PBE+D3(BJ) run on BiSb3Te6 (R3m, no. 160) finished: cell length a = 4.302 Å, c lattice constant = 59.87 Å, ρ = 6.956 g/cc, ⟨dNN⟩ = 3.049 Å, smallest first-neighbour distance of bismuth = 3.060 Å, longest Bi–neighbour distance in the first coordination sphere = 3.231 Å
PBE run on Sr2Cl2BrI (R3m, no. 160), (0001) biaxial strain, ε∥ = +3.6%, ε⊥ = 0 finished: electron effective mass m* = 0.37 m_e
PBEsol run on ScTaH2 (Pmmm, no. 47) finished: longest Ta–neighbour distance in the first coordination sphere = 1.901 Å
PBEsol run on Li4NbCu3O8 (C2/m, no. 12), biaxially strained by +1.5% in the (001) plane (remark: doubtful) finished: net magnetic moment μ = 0.19 μ_B/atom
PBEsol+D3(BJ) run on InAlPAs (Pmm2) finished: direction-averaged hole mass mh (harmonic mean) = 0.193 m_e
LAK run on FeCoB (Pbcm, no. 57) finished: net magnetic moment μ = 1.30 μ_B/atom
PBEsol run on InGaO3 II, +1.5% axial strain in the [0001] direction (remark: without LO-TO splitting) finished: top zone-centre optical mode = 629 cm-1
PBE run on ordered W0.5Mo0.5S2, 2D form finished: electron affinity χ = 4.10 eV